Computed values

Formula, Symmetry, Case, Theory, Average volume per atom [Å3/atom]
ordered Sn0.5Si0.5O2, P2, -2% isotropic strain within the (001) plane, rigid-ion Morse (force field), 15.5